Calculated properties

amorphous GeS2, one Kr atom by r2SCAN on r2SCAN+rVV10 geometries (remark: not checked against measurements; a learned potential made the glass; in some cells what the saddle joins is unconfirmed, or the barrier is only a lower bound for its path) => energy barrier for permeation from the gas phase to the highest saddle point on the most favourable path through the glass, median across 5 simulation cells 0.95 eV, median diffusion barrier over 5 cells (highest point on the lowest-barrier path through the glass, relative to the lowest-energy site) 1.02 eV